Calculated properties

With DFT (PBEsol), we obtain for monoclinic C6 Mo1 Ta5 (C2/m, #12) a min. Mo–1NN distance of 2.210 angstrom and a maximum distance from Mo to its first-shell neighbors of 2.215 angstrom.
With DFT (r2SCAN), we obtain for WMo3N4 (C2/m) a min. Mo–1NN distance of 2.149 angstrom and a maximum distance from Mo to its first-shell neighbors of 2.224 angstrom.